Computed values

orthorhombic CsTeSeO6 in #74; DFT-PBE; density of states within about 0.4 eV of the Fermi level: 0.091 states/eV per atom